Simulation summary

Calculations on Hf2Nb3N5 (R-3m) with PET-OMat-S (machine-learned potential) yield an E_f of -1.30 eV atom⁻¹.
With LDA, we obtain for rhombohedral LiSbO2 (R-3m) a cell volume per atom of 12.0 Å^3/atom.
With optB88-vdW, we obtain for tetragonal Ba2SnTiO6 (P4/mmm) a CBM effective mass of 0.37 m_0.
With Stillinger-Weber (force field), we obtain for zinc-blende ZnSe (F-43m) (-1.2% uniaxial strain along [110]) a ΔE vs. the undeformed cell of 0.729 meV atom⁻¹ and a uniaxial stress (tension positive) of -0.811 GPa.